BiF2MoNNi2O4 (space group Cm) by DFT-HSE06 -> mean altermagnetic splitting in HSE06 0.045 eV
NiO3V (space group Cc) by a test of r2SCAN+U's magnetic order (no splitting calculated) -> mean altermagnetic splitting in HSE06 0.000 eV